Relaxed structures from a DFT study of these cases:
- H2O adsorbed on a full inhibitor layer of trimethoxy(propyl)silane (bound by Si(nPr)(OMe)3 → SiC6H15O3* + ½ H2; 1.8 per nm²) on bare Pt(111)
- the reaction C6H15O3Si* + H2O → Si(nPr)(OMe)3 + OH* at a full inhibitor layer of trimethoxy(propyl)silane (bound by Si(nPr)(OMe)3 → SiC6H15O3* + ½ H2; 1.8 per nm²) on bare Pt(111)

They can include metastable forms and reference structures, such as a clean host or a free molecule. Learned potentials proposed many of the starting structures, and made any amorphous part.

A slab (C18H47O10Pt100Si3), relaxed in r2SCAN+rVV10 with the first 50 atoms held:
178
Lattice="13.878 0 0 -6.939 12.0187 0 0 0 30" pbc="T T F"
Pt 0 1.602 6
Pt 2.776 1.602 6
Pt 5.551 1.602 6
Pt 8.327 1.602 6
Pt 11.102 1.602 6
Pt -1.388 4.006 6
Pt 1.388 4.006 6
Pt 4.163 4.006 6
Pt 6.939 4.006 6
Pt 9.715 4.006 6
Pt -2.776 6.41 6
Pt 0 6.41 6
Pt 2.776 6.41 6
Pt 5.551 6.41 6
Pt 8.327 6.41 6
Pt -4.163 8.814 6
Pt -1.388 8.814 6
Pt 1.388 8.814 6
Pt 4.163 8.814 6
Pt 6.939 8.814 6
Pt -5.551 11.217 6
Pt -2.776 11.217 6
Pt 0 11.217 6
Pt 2.776 11.217 6
Pt 5.551 11.217 6
Pt 1.388 0.801 8.266
Pt 4.163 0.801 8.266
Pt 6.939 0.801 8.266
Pt 9.715 0.801 8.266
Pt 12.49 0.801 8.266
Pt 0 3.205 8.266
Pt 2.776 3.205 8.266
Pt 5.551 3.205 8.266
Pt 8.327 3.205 8.266
Pt 11.102 3.205 8.266
Pt -1.388 5.609 8.266
Pt 1.388 5.609 8.266
Pt 4.163 5.609 8.266
Pt 6.939 5.609 8.266
Pt 9.715 5.609 8.266
Pt -2.776 8.012 8.266
Pt 0 8.012 8.266
Pt 2.776 8.012 8.266
Pt 5.551 8.012 8.266
Pt 8.327 8.012 8.266
Pt -4.163 10.416 8.266
Pt -1.388 10.416 8.266
Pt 1.388 10.416 8.266
Pt 4.163 10.416 8.266
Pt 6.939 10.416 8.266
Pt 2.766 0.015 10.525
Pt 5.556 0.008 10.502
Pt -1.373 2.407 10.491
Pt 1.409 2.381 10.542
Pt 6.931 2.397 10.501
Pt 9.74 2.409 10.486
Pt -2.767 4.83 10.537
Pt 0.014 4.803 10.508
Pt 2.788 4.798 10.509
Pt 5.542 4.802 10.506
Pt 8.329 4.804 10.491
Pt -4.142 7.199 10.548
Pt 1.377 7.196 10.505
Pt 4.172 7.227 10.493
Pt 6.952 7.214 10.49
Pt -5.537 9.614 10.493
Pt -2.767 9.611 10.504
Pt -0.008 9.596 10.499
Pt 2.787 9.618 10.507
Pt 5.562 9.64 10.55
Pt 1.42 12.008 10.497
Pt 6.919 12.005 10.544
Pt 4.155 2.389 10.563
Pt -1.402 7.196 10.566
Pt 4.187 12.008 10.567
Pt 8.357 1.607 12.741
Pt 0.005 1.604 12.776
Pt 5.577 1.596 12.807
Pt 11.116 1.612 12.788
Pt -1.389 3.996 12.772
Pt 1.391 4.014 12.784
Pt 4.172 4.028 12.808
Pt 6.958 4.021 12.77
Pt 9.715 4.002 12.776
Pt 0.009 6.401 12.813
Pt 2.797 6.411 12.772
Pt 5.561 6.417 12.779
Pt 8.312 6.404 12.781
Pt -4.183 8.826 12.784
Pt -1.378 8.827 12.811
Pt 1.409 8.811 12.761
Pt 4.169 8.793 12.789
Pt 6.944 8.801 12.777
Pt -5.544 11.209 12.775
Pt -2.775 11.208 12.757
Pt 0.015 11.215 12.75
Pt 2.781 11.214 12.824
Pt 2.782 1.596 12.984
Pt -2.815 6.414 13.001
Pt 5.561 11.201 13.039
H 0.631 1.731 15.04
C 2.766 1.434 15.067
C -2.861 6.255 15.087
H 4.581 8.642 15.144
C 5.705 11.245 15.129
H 2.827 0.35 15.242
O 5.632 1.546 15.176
H -2.576 5.206 15.225
H 8.871 6.019 15.167
H -4.553 8.535 15.225
H 7.004 9.526 15.168
O -0.068 6.443 15.266
O -1.296 8.804 15.254
H 1.061 10.176 15.322
O 2.757 11.304 15.298
H 6.483 12.005 15.271
H 7.625 1.128 15.364
H 7.231 2.857 15.398
H 9.585 2.878 15.382
H -0.531 4.224 15.382
O 4.184 3.87 15.459
H 1.694 7.519 15.506
H 5.899 5.032 15.562
H 1.819 5.752 15.643
H -1.18 10.823 15.561
O 11.137 1.553 15.664
C 6.912 1.866 15.736
C 1.486 1.983 15.693
H -1.327 2.945 15.657
H 1.507 3.077 15.708
H -2.818 10.157 15.662
Si 4.25 2.267 15.763
C 9.67 6.468 15.782
Si -1.444 7.235 15.75
C 6.196 9.949 15.785
C 1.208 6.62 15.897
C -1.77 9.978 15.92
Si 4.164 11.938 15.879
H 4.379 5.833 15.986
C 1.804 10.535 16.037
O -0.989 3.745 16.089
C 4.944 4.905 16.083
C 9.296 7.9 16.124
C 5.154 8.875 16.057
C 10.12 2.401 16.209
H 5.632 7.946 16.378
H 8.282 7.956 16.525
H 2.285 9.684 16.521
H 9.686 5.873 16.709
H 6.677 10.222 16.738
H 6.864 1.841 16.828
H 9.42 1.833 16.828
H 10.6 3.17 16.817
H 4.452 9.185 16.836
H 1.326 11.156 16.798
H -3.901 8.326 16.867
H 1.081 6.692 16.98
H -1.66 9.859 17
H 1.167 0.349 17.087
C 1.196 1.444 17.091
H 5.111 4.675 17.138
H 0.229 1.817 17.429
O 4.388 2.156 17.4
O -1.431 7.371 17.381
O 4.017 11.648 17.491
H 3.76 0.197 17.753
H 5.516 0.454 17.821
H 1.95 1.763 17.811
H -1.555 5.314 17.762
C 4.543 0.903 18.049
H 11.885 1.296 18.33
C -1.661 6.278 18.267
H 5.864 11.798 18.438
C 11.799 0.214 18.471
H -2.666 6.359 18.691
H 4.475 1.066 19.125
H -0.935 6.335 19.08
H 11.365 0.019 19.452

A slab (C18H47O10Pt100Si3), relaxed in r2SCAN+rVV10 with the first 50 atoms held:
178
Lattice="13.878 0 0 -6.939 12.0187 0 0 0 30" pbc="T T F"
Pt 0 1.602 6
Pt 2.776 1.602 6
Pt 5.551 1.602 6
Pt 8.327 1.602 6
Pt 11.102 1.602 6
Pt -1.388 4.006 6
Pt 1.388 4.006 6
Pt 4.163 4.006 6
Pt 6.939 4.006 6
Pt 9.715 4.006 6
Pt -2.776 6.41 6
Pt 0 6.41 6
Pt 2.776 6.41 6
Pt 5.551 6.41 6
Pt 8.327 6.41 6
Pt -4.163 8.814 6
Pt -1.388 8.814 6
Pt 1.388 8.814 6
Pt 4.163 8.814 6
Pt 6.939 8.814 6
Pt -5.551 11.217 6
Pt -2.776 11.217 6
Pt 0 11.217 6
Pt 2.776 11.217 6
Pt 5.551 11.217 6
Pt 1.388 0.801 8.266
Pt 4.163 0.801 8.266
Pt 6.939 0.801 8.266
Pt 9.715 0.801 8.266
Pt 12.49 0.801 8.266
Pt 0 3.205 8.266
Pt 2.776 3.205 8.266
Pt 5.551 3.205 8.266
Pt 8.327 3.205 8.266
Pt 11.102 3.205 8.266
Pt -1.388 5.609 8.266
Pt 1.388 5.609 8.266
Pt 4.163 5.609 8.266
Pt 6.939 5.609 8.266
Pt 9.715 5.609 8.266
Pt -2.776 8.012 8.266
Pt 0 8.012 8.266
Pt 2.776 8.012 8.266
Pt 5.551 8.012 8.266
Pt 8.327 8.012 8.266
Pt -4.163 10.416 8.266
Pt -1.388 10.416 8.266
Pt 1.388 10.416 8.266
Pt 4.163 10.416 8.266
Pt 6.939 10.416 8.266
Pt 2.773 0.012 10.536
Pt 5.553 0.007 10.515
Pt -1.377 2.401 10.487
Pt 1.408 2.38 10.527
Pt 6.926 2.391 10.506
Pt 9.733 2.397 10.488
Pt -2.773 4.821 10.535
Pt 0.008 4.806 10.507
Pt 2.789 4.799 10.501
Pt 5.544 4.799 10.506
Pt 8.326 4.799 10.491
Pt -4.136 7.196 10.546
Pt 1.37 7.199 10.506
Pt 4.173 7.225 10.489
Pt 6.956 7.21 10.489
Pt -5.534 9.608 10.497
Pt -2.771 9.617 10.497
Pt -0.011 9.6 10.498
Pt 2.782 9.615 10.514
Pt 5.564 9.63 10.548
Pt 1.411 12 10.509
Pt 6.923 11.997 10.538
Pt 4.154 2.387 10.566
Pt -1.404 7.191 10.565
Pt 4.186 11.998 10.565
Pt 8.343 1.596 12.75
Pt 0 1.59 12.758
Pt 5.562 1.586 12.826
Pt 11.117 1.597 12.782
Pt -1.39 3.983 12.768
Pt 1.383 4.018 12.759
Pt 4.167 4.027 12.804
Pt 6.953 4.009 12.773
Pt 9.711 3.984 12.768
Pt -0.012 6.411 12.825
Pt 2.79 6.412 12.759
Pt 5.561 6.409 12.774
Pt 8.321 6.392 12.779
Pt -4.163 8.812 12.789
Pt -1.391 8.821 12.8
Pt 1.386 8.808 12.769
Pt 4.166 8.782 12.786
Pt 6.957 8.787 12.781
Pt -5.533 11.198 12.778
Pt -2.772 11.191 12.785
Pt -0.004 11.197 12.774
Pt 2.778 11.202 12.824
Pt 2.764 1.599 12.975
Pt -2.796 6.398 13.002
Pt 5.579 11.175 13.022
H 0.5 1.815 14.994
H 8.786 6.214 15
C 2.646 1.552 15.058
C -2.935 6.157 15.071
H 4.529 8.601 15.132
H 6.968 9.379 15.146
H -4.449 10.301 15.101
C 5.762 11.175 15.111
O 5.538 1.606 15.178
H -2.843 5.068 15.195
O -0.068 6.43 15.185
O 2.81 11.345 15.217
H 2.672 0.483 15.302
H 9.726 2.9 15.322
H 6.572 11.9 15.258
H 7.512 1.119 15.428
H 1.765 7.354 15.438
H 0.883 10.706 15.374
H 7.177 2.86 15.467
H 1.357 3.252 15.49
O 4.122 3.946 15.454
O 11.256 1.535 15.551
C 1.354 2.161 15.61
H 5.855 5.08 15.57
H 1.767 5.584 15.558
C 9.598 6.61 15.646
H -4.377 7.698 15.6
C 6.812 1.878 15.783
Si 4.154 2.339 15.761
C 1.217 6.489 15.822
H -3.267 9.639 15.777
C 6.188 9.856 15.765
Si 4.235 11.936 15.817
Si -1.483 6.919 15.911
H 2.098 9.529 15.911
C 1.824 10.587 15.916
H 4.345 5.901 15.993
O -1.66 8.543 15.992
O -4.018 10.224 15.969
C 10.314 2.436 16.124
C 4.896 4.964 16.086
C 5.091 8.843 16.05
H 5.521 7.909 16.417
H -1.102 10.399 16.625
H 10.861 3.213 16.66
H 6.701 10.104 16.706
H 9.638 1.93 16.824
H 4.383 9.211 16.798
H 6.724 1.841 16.872
H 1.1 6.561 16.906
H 1.731 10.945 16.943
H -0.755 4.503 16.985
C -1.074 9.372 16.993
C 1.067 1.779 17.062
H 5.055 4.727 17.141
H 9.371 5.031 17.126
C 9.329 6.122 17.07
H 1.123 0.693 17.192
H -0.039 9.086 17.195
H 0.061 2.102 17.34
H 3.863 0.153 17.416
O 4.266 2.216 17.394
H 8.333 6.436 17.39
O 4.035 11.683 17.43
O -1.309 6.463 17.484
H 1.78 2.237 17.75
C -1.077 5.109 17.841
H 10.054 6.527 17.78
H -1.647 9.303 17.92
C 4.307 0.941 18.033
H 5.343 0.669 18.261
H -1.99 4.674 18.257
H 5.932 11.816 18.283
C 11.854 0.176 18.417
H 11.885 1.271 18.39
H -0.294 5.071 18.602
H 3.752 1.008 18.97
H 4.548 11.879 19.394

A slab (C18H45O9Pt100Si3), relaxed in r2SCAN+rVV10 with the first 50 atoms held:
175
Lattice="13.878 0 0 -6.939 12.0187 0 0 0 30" pbc="T T F"
Pt 0 1.602 6
Pt 2.776 1.602 6
Pt 5.551 1.602 6
Pt 8.327 1.602 6
Pt 11.102 1.602 6
Pt -1.388 4.006 6
Pt 1.388 4.006 6
Pt 4.163 4.006 6
Pt 6.939 4.006 6
Pt 9.715 4.006 6
Pt -2.776 6.41 6
Pt 0 6.41 6
Pt 2.776 6.41 6
Pt 5.551 6.41 6
Pt 8.327 6.41 6
Pt -4.163 8.814 6
Pt -1.388 8.814 6
Pt 1.388 8.814 6
Pt 4.163 8.814 6
Pt 6.939 8.814 6
Pt -5.551 11.217 6
Pt -2.776 11.217 6
Pt 0 11.217 6
Pt 2.776 11.217 6
Pt 5.551 11.217 6
Pt 1.388 0.801 8.266
Pt 4.163 0.801 8.266
Pt 6.939 0.801 8.266
Pt 9.715 0.801 8.266
Pt 12.49 0.801 8.266
Pt 0 3.205 8.266
Pt 2.776 3.205 8.266
Pt 5.551 3.205 8.266
Pt 8.327 3.205 8.266
Pt 11.102 3.205 8.266
Pt -1.388 5.609 8.266
Pt 1.388 5.609 8.266
Pt 4.163 5.609 8.266
Pt 6.939 5.609 8.266
Pt 9.715 5.609 8.266
Pt -2.776 8.012 8.266
Pt 0 8.012 8.266
Pt 2.776 8.012 8.266
Pt 5.551 8.012 8.266
Pt 8.327 8.012 8.266
Pt -4.163 10.416 8.266
Pt -1.388 10.416 8.266
Pt 1.388 10.416 8.266
Pt 4.163 10.416 8.266
Pt 6.939 10.416 8.266
Pt 2.768 0.015 10.533
Pt 5.552 0.008 10.509
Pt -1.378 2.403 10.487
Pt 1.406 2.38 10.53
Pt 6.927 2.394 10.504
Pt 9.735 2.404 10.489
Pt -2.773 4.827 10.535
Pt 0.01 4.805 10.501
Pt 2.791 4.8 10.501
Pt 5.544 4.801 10.505
Pt 8.326 4.801 10.491
Pt 1.378 7.199 10.5
Pt 4.177 7.227 10.49
Pt 6.957 7.212 10.489
Pt -5.532 9.61 10.496
Pt -2.768 9.615 10.506
Pt -0.01 9.6 10.499
Pt 2.787 9.619 10.509
Pt 1.415 12.005 10.501
Pt 6.921 11.998 10.541
Pt 4.151 2.389 10.565
Pt -4.137 7.197 10.555
Pt -1.401 7.196 10.565
Pt 5.566 9.635 10.551
Pt 4.187 12.004 10.567
Pt 8.344 1.603 12.749
Pt -0.002 1.596 12.758
Pt 5.565 1.593 12.816
Pt 11.112 1.605 12.785
Pt -1.386 3.99 12.763
Pt 1.39 4.019 12.759
Pt 4.175 4.027 12.805
Pt 6.957 4.016 12.776
Pt 9.712 3.997 12.771
Pt 0.012 6.403 12.81
Pt 2.801 6.412 12.762
Pt 5.566 6.414 12.778
Pt 8.32 6.397 12.781
Pt -4.173 8.817 12.794
Pt -1.38 8.824 12.808
Pt 1.404 8.811 12.76
Pt 4.171 8.788 12.789
Pt 6.953 8.791 12.78
Pt -5.539 11.202 12.778
Pt -2.778 11.206 12.775
Pt 0.004 11.213 12.761
Pt 2.775 11.208 12.823
Pt 2.764 1.602 12.984
Pt -2.799 6.401 13.009
Pt 5.567 11.186 13.032
H 0.502 1.875 14.991
C 2.642 1.558 15.07
C -2.765 6.166 15.085
C 5.721 11.232 15.122
O 5.537 1.593 15.215
H -2.428 5.122 15.173
H 8.992 5.794 15.216
H -4.564 8.338 15.231
H 4.558 8.643 15.173
H 6.988 9.485 15.173
H 2.631 0.483 15.305
H 9.733 2.998 15.327
O 0.01 6.433 15.263
H 1.002 10.314 15.335
O 2.762 11.34 15.271
H 6.508 11.984 15.259
H 7.195 2.834 15.425
H 1.76 7.543 15.405
O -1.281 8.766 15.352
H 7.505 1.09 15.469
O 11.199 1.566 15.547
H 1.397 3.292 15.472
O 4.119 3.945 15.453
C 1.36 2.204 15.609
H 5.919 4.966 15.649
H 1.912 5.789 15.653
H -2.872 10.051 15.705
H -1.258 10.779 15.691
C 6.82 1.875 15.795
Si 4.157 2.342 15.771
H 4.444 5.924 15.82
C 9.77 6.298 15.809
Si -1.378 7.179 15.766
C 6.193 9.935 15.789
Si 4.181 11.97 15.834
C 1.292 6.664 15.859
C -1.832 9.906 16.011
C 1.82 10.562 16.015
C 10.307 2.512 16.125
C 4.906 4.966 16.065
C 9.32 7.713 16.137
C 5.131 8.887 16.082
H 5.59 7.959 16.431
H 2.28 9.639 16.373
H 8.305 7.719 16.54
H 10.894 3.272 16.649
H 9.84 5.724 16.746
H 6.687 10.21 16.734
H 9.619 2.041 16.836
H 4.432 9.23 16.85
H 6.746 1.895 16.886
H 1.186 6.808 16.938
H -3.9 8.181 16.874
H 1.449 11.134 16.868
C 1.044 1.862 17.063
H 4.937 4.826 17.148
H -1.768 9.781 17.095
H 1.002 0.777 17.205
H 0.068 2.27 17.336
O 4.267 2.245 17.412
O -1.364 7.201 17.411
O 4.011 11.735 17.455
H -0.893 5.171 17.601
H 1.79 2.266 17.75
H 3.508 0.346 17.821
H 5.279 0.466 17.811
C 4.355 0.992 18.073
C -1.345 5.997 18.163
H 11.919 1.342 18.324
H 5.891 11.837 18.344
C 11.83 0.255 18.424
H -2.36 5.711 18.452
H 4.347 1.173 19.149
H -0.757 6.162 19.067
H 11.428 0.026 19.412

A slab (C12H31O7Pt100Si2), relaxed in r2SCAN+rVV10 with the first 50 atoms held:
152
Lattice="13.878 0 0 -6.939 12.0187 0 0 0 30" pbc="T T F"
Pt 0 1.602 6
Pt 2.776 1.602 6
Pt 5.551 1.602 6
Pt 8.327 1.602 6
Pt 11.102 1.602 6
Pt -1.388 4.006 6
Pt 1.388 4.006 6
Pt 4.163 4.006 6
Pt 6.939 4.006 6
Pt 9.715 4.006 6
Pt -2.776 6.41 6
Pt 0 6.41 6
Pt 2.776 6.41 6
Pt 5.551 6.41 6
Pt 8.327 6.41 6
Pt -4.163 8.814 6
Pt -1.388 8.814 6
Pt 1.388 8.814 6
Pt 4.163 8.814 6
Pt 6.939 8.814 6
Pt -5.551 11.217 6
Pt -2.776 11.217 6
Pt 0 11.217 6
Pt 2.776 11.217 6
Pt 5.551 11.217 6
Pt 1.388 0.801 8.266
Pt 4.163 0.801 8.266
Pt 6.939 0.801 8.266
Pt 9.715 0.801 8.266
Pt 12.49 0.801 8.266
Pt 0 3.205 8.266
Pt 2.776 3.205 8.266
Pt 5.551 3.205 8.266
Pt 8.327 3.205 8.266
Pt 11.102 3.205 8.266
Pt -1.388 5.609 8.266
Pt 1.388 5.609 8.266
Pt 4.163 5.609 8.266
Pt 6.939 5.609 8.266
Pt 9.715 5.609 8.266
Pt -2.776 8.012 8.266
Pt 0 8.012 8.266
Pt 2.776 8.012 8.266
Pt 5.551 8.012 8.266
Pt 8.327 8.012 8.266
Pt -4.163 10.416 8.266
Pt -1.388 10.416 8.266
Pt 1.388 10.416 8.266
Pt 4.163 10.416 8.266
Pt 6.939 10.416 8.266
Pt 2.774 0.017 10.534
Pt 5.551 0.014 10.509
Pt -1.376 2.409 10.513
Pt 1.408 2.39 10.53
Pt 6.923 2.403 10.506
Pt 9.729 2.407 10.493
Pt -0.003 4.798 10.524
Pt 2.79 4.808 10.504
Pt 5.542 4.805 10.51
Pt 8.329 4.807 10.489
Pt -4.161 7.208 10.502
Pt -1.392 7.21 10.506
Pt 1.39 7.208 10.489
Pt 4.173 7.224 10.499
Pt 6.947 7.214 10.495
Pt -5.544 9.618 10.496
Pt -2.774 9.622 10.497
Pt -0.002 9.611 10.498
Pt 2.784 9.621 10.521
Pt 1.408 12.011 10.51
Pt 6.922 12.003 10.536
Pt 4.152 2.4 10.565
Pt -2.755 4.802 10.551
Pt 5.561 9.634 10.552
Pt 4.18 12.001 10.559
Pt 0.004 1.584 12.748
Pt 1.398 4.047 12.748
Pt 5.567 1.589 12.817
Pt 8.338 1.616 12.753
Pt 11.101 1.603 12.764
Pt 4.179 4.044 12.815
Pt 6.958 4.03 12.778
Pt 9.693 4.026 12.779
Pt -2.789 6.443 12.79
Pt 0.009 6.447 12.777
Pt 2.774 6.438 12.783
Pt 5.572 6.43 12.777
Pt 8.335 6.411 12.796
Pt -4.158 8.812 12.788
Pt -1.389 8.814 12.791
Pt 1.378 8.809 12.778
Pt 4.168 8.795 12.788
Pt 6.959 8.797 12.783
Pt -5.532 11.191 12.777
Pt -2.772 11.191 12.781
Pt -0.011 11.202 12.77
Pt 2.761 11.214 12.833
Pt -1.393 4.047 12.873
Pt 2.766 1.594 12.96
Pt 5.563 11.188 13.028
O -1.308 3.973 14.849
H 0.494 1.801 14.93
C 2.632 1.553 15.046
H -1.556 3.058 15.056
H 4.571 8.59 15.093
C 5.694 11.219 15.119
O 5.499 1.601 15.214
O 4.123 3.968 15.235
H 6.974 9.479 15.206
O 2.739 11.306 15.219
H 2.658 0.484 15.301
H 9.481 2.763 15.329
H 6.481 11.967 15.275
H 7.497 1.213 15.39
H 1.324 3.261 15.386
H 7.071 2.928 15.546
H 0.791 10.749 15.537
O 11.126 1.542 15.593
C 1.334 2.178 15.553
H 5.545 5.43 15.566
H 1.966 9.422 15.595
Si 4.125 2.397 15.711
H 3.851 5.932 15.749
C 6.768 1.909 15.807
C 6.148 9.917 15.79
Si 4.142 11.932 15.83
C 4.565 5.13 15.947
C 1.787 10.461 15.882
C 5.083 8.86 16.032
C 10.129 2.417 16.14
H 5.533 7.943 16.421
H 10.634 3.28 16.575
H 4.327 9.198 16.746
H 6.598 10.189 16.758
H 6.715 1.799 16.893
H 9.535 1.907 16.904
C 1.003 1.868 17.01
H 4.614 4.916 17.015
H 1.874 10.582 16.962
H 1.013 0.789 17.194
H 0.006 2.247 17.248
O 4.223 2.472 17.346
O 3.966 11.663 17.44
H 4.83 0.486 17.611
H 1.714 2.34 17.691
C 4.362 1.312 18.157
H 5.84 11.863 18.328
C 11.753 0.213 18.424
H 11.769 1.305 18.351
H 3.384 0.98 18.513
H 4.984 1.564 19.017
H 4.431 11.95 19.405

A molecule (C6H16O3Si), relaxed in r2SCAN+rVV10:
26
C6H16O3Si
Si 0.457 -0.055 -0.334
C -2.694 1.031 -0.367
C -2.337 -0.351 -0.9
C -0.928 -0.428 -1.505
H -3.723 1.06 -0.005
H -2.04 1.319 0.459
H -2.587 1.79 -1.146
H -2.427 -1.081 -0.09
H -3.069 -0.646 -1.658
H -0.747 -1.424 -1.921
C 0.186 -2.06 1.425
O 0.213 -0.665 1.172
H -0.681 -2.533 0.953
H 0.119 -2.209 2.503
H 1.092 -2.549 1.055
C 3.093 -0.451 -0.482
O 1.798 -0.721 -0.998
H 3.352 0.604 -0.61
H 3.161 -0.703 0.582
H 3.812 -1.059 -1.03
C 0.973 2.194 1.103
O 0.638 1.549 -0.115
H 1.987 1.938 1.423
H 0.919 3.27 0.938
H 0.28 1.916 1.9
H -0.846 0.264 -2.351

A slab (C12H31O7Pt100Si2), relaxed in r2SCAN+rVV10 with the first 50 atoms held:
152
Lattice="13.878 0 0 -6.939 12.0187 0 0 0 30" pbc="T T F"
Pt 0 1.602 6
Pt 2.776 1.602 6
Pt 5.551 1.602 6
Pt 8.327 1.602 6
Pt 11.102 1.602 6
Pt -1.388 4.006 6
Pt 1.388 4.006 6
Pt 4.163 4.006 6
Pt 6.939 4.006 6
Pt 9.715 4.006 6
Pt -2.776 6.41 6
Pt 0 6.41 6
Pt 2.776 6.41 6
Pt 5.551 6.41 6
Pt 8.327 6.41 6
Pt -4.163 8.814 6
Pt -1.388 8.814 6
Pt 1.388 8.814 6
Pt 4.163 8.814 6
Pt 6.939 8.814 6
Pt -5.551 11.217 6
Pt -2.776 11.217 6
Pt 0 11.217 6
Pt 2.776 11.217 6
Pt 5.551 11.217 6
Pt 1.388 0.801 8.266
Pt 4.163 0.801 8.266
Pt 6.939 0.801 8.266
Pt 9.715 0.801 8.266
Pt 12.49 0.801 8.266
Pt 0 3.205 8.266
Pt 2.776 3.205 8.266
Pt 5.551 3.205 8.266
Pt 8.327 3.205 8.266
Pt 11.102 3.205 8.266
Pt -1.388 5.609 8.266
Pt 1.388 5.609 8.266
Pt 4.163 5.609 8.266
Pt 6.939 5.609 8.266
Pt 9.715 5.609 8.266
Pt -2.776 8.012 8.266
Pt 0 8.012 8.266
Pt 2.776 8.012 8.266
Pt 5.551 8.012 8.266
Pt 8.327 8.012 8.266
Pt -4.163 10.416 8.266
Pt -1.388 10.416 8.266
Pt 1.388 10.416 8.266
Pt 4.163 10.416 8.266
Pt 6.939 10.416 8.266
Pt 2.773 0.019 10.533
Pt 5.549 0.015 10.507
Pt -1.388 2.417 10.546
Pt 1.405 2.392 10.525
Pt 6.92 2.404 10.502
Pt 9.733 2.402 10.507
Pt -2.758 4.805 10.546
Pt 0.001 4.799 10.513
Pt 2.792 4.807 10.504
Pt 5.54 4.806 10.511
Pt 8.326 4.805 10.485
Pt -4.162 7.208 10.501
Pt -1.392 7.209 10.505
Pt 1.393 7.205 10.485
Pt 4.174 7.223 10.498
Pt 6.945 7.214 10.495
Pt -5.545 9.618 10.495
Pt -2.775 9.622 10.496
Pt -0.004 9.609 10.496
Pt 2.784 9.622 10.515
Pt 5.558 9.639 10.546
Pt 1.405 12.01 10.508
Pt 6.922 12.01 10.536
Pt 4.15 2.401 10.566
Pt 4.18 12.016 10.572
Pt 8.322 1.615 12.744
Pt 1.399 4.049 12.744
Pt 0.013 1.588 12.752
Pt 5.56 1.589 12.817
Pt 11.106 1.612 12.825
Pt 4.178 4.045 12.814
Pt 6.955 4.03 12.778
Pt 9.689 4.039 12.77
Pt -2.792 6.445 12.791
Pt 2.774 6.438 12.783
Pt 5.57 6.431 12.78
Pt 8.331 6.415 12.795
Pt 0.01 6.45 12.775
Pt -4.16 8.81 12.789
Pt -1.394 8.812 12.794
Pt 1.371 8.8 12.771
Pt 4.167 8.791 12.782
Pt 6.959 8.795 12.78
Pt -5.528 11.189 12.776
Pt -2.777 11.189 12.782
Pt -0.022 11.199 12.766
Pt 2.741 11.199 12.818
Pt -1.382 4.06 12.88
Pt 2.766 1.593 12.958
Pt 5.571 11.178 13.001
H 0.468 1.893 14.922
O -1.246 4.116 14.871
C 2.61 1.58 15.042
H -1.034 5.04 15.063
H 4.51 8.641 15.139
C 5.697 11.222 15.092
O 11.038 1.513 15.214
O 5.483 1.566 15.214
O 4.146 3.961 15.245
H 6.943 9.459 15.19
O 2.729 11.234 15.161
H 2.597 0.514 15.311
H 9.315 2.661 15.262
H 1.358 3.335 15.319
H 6.476 11.979 15.25
H 7.473 1.136 15.399
C 1.329 2.258 15.524
H 0.81 10.627 15.544
H 7.074 2.857 15.591
H 5.688 5.297 15.607
H 2.026 9.334 15.587
Si 4.123 2.386 15.71
H 4.039 5.951 15.697
Si 4.116 11.952 15.701
C 6.753 1.837 15.825
C 6.14 9.928 15.782
C 10.221 2.514 15.854
H 10.804 3.433 15.866
C 4.668 5.095 15.947
C 1.823 10.372 15.862
C 5.054 8.901 16.062
H 5.487 7.977 16.45
H 6.617 10.207 16.733
H 4.327 9.269 16.792
H 6.688 1.703 16.907
H 9.958 2.191 16.864
H 1.94 10.517 16.937
C 0.988 2.02 16.992
H 4.649 4.907 17.021
H 0.956 0.949 17.218
H 0.007 2.448 17.205
O 4.219 2.451 17.346
O 3.919 11.893 17.326
H 4.738 0.437 17.596
H 1.718 2.488 17.656
C 4.302 1.278 18.146
H 5.839 11.947 18.131
H 11.888 1.464 18.188
C 11.791 0.377 18.27
H 3.307 0.987 18.493
H 4.928 1.494 19.013
H 11.428 0.128 19.267
